formula	space group	system	functional	N(E) within ~0.2 eV of EF [states/eV per atom]	energy relative to the unstrained structure [meV per atom]	average in-plane stress (tensile positive) [GPa]
Hf3Zr3Al2N2 (hafnium zirconium aluminum nitride)	Amm2, orthorhombic	+3.6% biaxial strain parallel to (100), zero out-of-plane strain	DFT (PBEsol)	0.527	43.17	10.71